Calculated properties

Within r²SCAN, Mn2As3 (R-3c) is found to have a manganese 3d occupation number per atom of 5.7, a band center ε_3d − EF of occupied Mn states of -2.95 eV, an arsenic 4s occupation number per atom of 1.7, a band center ε_4s − EF of occupied As states of -11.08 eV, an arsenic 4p occupation number per atom of 3.6 and a band center ε_4p − EF of occupied As states of -3.21 eV.
Within r²SCAN, Ti3CrRu4 (P4/mmm) is found to have a calculated bandgap of 0.00 eV.
CsH5P2O6 (C2/c) was studied in r²SCAN, where its calculated minimum direct energy gap equals 7.14 eV.
B₂Ca₂Rh₅Si (P4/mbm) was studied in r²SCAN, where its mean atomic volume equals 13.4 Å^3/atom.
Pd₂Pt₃Ti₃ (Immm) was studied in r²SCAN, where its plasma frequency ωp equals 3.33 eV, its root-mean-square Fermi velocity equals 3.03 ×10⁵ m/s, its bulk resistivity × electron mean free path equals 15.8 ×10⁻¹⁶ Ω m², its lowest free-carrier plasma energy equals 1.37 eV, its largest intraband plasma frequency equals 4.97 eV and its resistivity scaling figure of merit ρλ for the best axis equals 7.73 ×10⁻¹⁶ Ω m².
Within r²SCAN, Co₂TaZr (Amm2) is found to have a zirconium 4d occupation number per atom of 3.2, a band center ε_4d − EF of occupied Zr states of -2.35 eV, a tantalum 5d occupation number per atom of 4.0, a band center ε_5d − EF of occupied Ta states of -2.42 eV, a cobalt 3d occupation number per atom of 7.9 and a band center ε_3d − EF of occupied Co states of -2.03 eV.
Au₂Mg₄Y (P4₂/mnm) was studied in r²SCAN, where its minimum Mg–Au interatomic distance equals 2.73 Å and its minimum Y–Au interatomic distance equals 3.13 Å.
Within r²SCAN, Ga₄Ge₂Y₃ (P6̄2m) is found to have an Y 4d PDOS at EF (states/eV/Y atom) of 0.67, a Ga 4s PDOS at EF (states/eV/Ga atom) of 0.061, a Ga 4p PDOS at EF (states/eV/Ga atom) of 0.17, a Ge 4s PDOS at EF (states/eV/Ge atom) of 0.017 and a Ge 4p PDOS at EF (states/eV/Ge atom) of 0.14.